First-principles data

r²SCAN+U gives MnF3 (space group C2/c) (gap: HSE06, wavelength: 589, thickness: 500) a computed Kane energy of the transition across the least direct gap of 0.00 eV.

r²SCAN+rVV10 predicts that As4 Fe1 O1 Y4 (space group Cm) has a volume of 21.2 Å³/atom.

derived from diffusion Monte Carlo on cohesion (with LDA's fixed nodes) and from the RPA on formation and cohesion (on r²SCAN's orbitals) predicts that As1 B3 P2 (space group Imm2) has a shortfall of the RPA's cohesive energy of 0.25 eV per atom.

r2SCAN predicts that YFe4Al8 (space group I4/mmm) has a volume of 14.6 Å³/atom.

r2SCAN gives the (11-23) surface plane of GaCl3 (gallium chloride) (space group R-3c) a surface energy of 0.15 J/m2.

r²SCAN+U predicts that Ni1 O3 Pd2 (space group C2/m) has a net magnetic moment of 0.02 μB/atom.

HSE06+D3 gives Bi2 Cu1 In1 O6 (space group Pbca) a formation energy of -1.08 eV/atom.

r²SCAN+rVV10 predicts that O5 Sn1 Zn3 (space group Pmc2_1) has a computed least direct gap of 1.65 eV.

r2SCAN predicts that Mn6PbSn (space group P-6m2) has a density of 7.81 g/cm³, an energy above competing phases of 84 meV/atom, a cohesive energy of 3.13 eV/atom and a states at Fermi level of 0.65 per eV per atom.

r2SCAN predicts that Ba1 Bi1 Cu1 F7 (space group P-1) has a volume of 14.3 Å³/atom.

r2SCAN gives H4 O4 Pt1 Th3 (space group P4/mmm) a density of 10.92 g/cm³, an energy above competing phases of 75 meV/atom, a cohesive energy of 5.99 eV/atom and a states at Fermi level of 0.15 per eV per atom.

r²SCAN+rVV10 gives Mn1 Sb2 Se5 (space group P-1) (remark: the magnetic order is undecided) a largest atomic moment of 3.24 μB, a magnetisation of 0.17 T, a size of the spin polarisation at Fermi level of 94 % and a lead of parallel spins over the best other order of 0.0 meV per magnetic atom.

r²SCAN+D4 predicts that the Cu2 S7 W1(010) surface (space group Cm) has a surface energy of 0.65 J/m2.

r2SCAN gives Fe1 Tc3 Th2 (space group C2/m) (non-spin-polarized) a density of 12.12 g/cm³, a cohesive energy of 5.84 eV/atom and a states at Fermi level of 1.316 per eV per atom.

r2SCAN gives Co1 Fe2 Pt1 (space group P4/mmm) a computed band gap of 0.00 eV.

r2SCAN predicts that C1 Mn1 Nb3 (space group Cmcm) has a density of 7.81 g/cm³, an energy above competing phases of 80 meV/atom, a cohesive energy of 6.31 eV/atom and a states at Fermi level of 0.54 per eV per atom.

PBEsol gives the Co2 Cu1 Pd3 Zn6(0001) surface (space group P-3m1) a surface energy of 1.54 J/m2.

r²SCAN+rVV10 predicts that Ni3 Pd1 Sb3 (space group Cmcm) has a net magnetic moment of 0.00 μB/atom.

r2SCAN gives Pd2 V1 (space group Cmcm) a largest atomic moment of 1.60 μB, a magnetisation of 0.00 T, a size of the spin polarisation at Fermi level of 0.00 % and a lead of parallel spins over the best other order of -124 meV per magnetic atom.

r2SCAN predicts that O3 Rh4 (space group P-4m2) has a formation energy of -0.48 eV/atom.

the calculation of magnetocrystalline anisotropy (cubic symmetry alone, to second order) predicts that Fe2Al3Si (space group Fd-3m) has a self-consistent anisotropy constant K in r2SCAN of 0.00 MJ/m³ and a self-consistent anisotropy energy per magnetic atom in r2SCAN of 0.000 meV.

r²SCAN+U predicts that Bi1 Co1 O6 Sb1 Sr1 (space group P-1) has a density of 7.47 g/cm³ and an energy above competing phases of 24 meV/atom.

r2SCAN predicts that La1 N5 Sr3 W1 (space group P2/c) has a volume of 18.0 Å³/atom.

PBEsol gives half-Heusler TiIrAs (space group F-43m) a computed least direct gap of 0.86 eV.